DFT results

[PET-OMat-S (machine-learned potential)] K6NbSbSe8 (space group R3): G_VRH = 7.40 GPa, isotropic Young's modulus in the Voigt–Reuss–Hill (VRH) scheme = 18.89 GPa, highest zone-center phonon frequency of the computed cell = 314.5 cm^-1, mixing enthalpy with respect to R3c K3SbSe4 and R3c K3NbSe4 = -1.627 meV atom⁻¹, Voigt-Reuss-Hill Poisson ratio ν_VRH = 0.277, longitudinal sound speed in the polycrystalline material = 2.694 km/s
[LAK] (001) aragonite-type strontium carbonate surface, film thickness 16.8 Å: valence band maximum below the vacuum level = 4.83 eV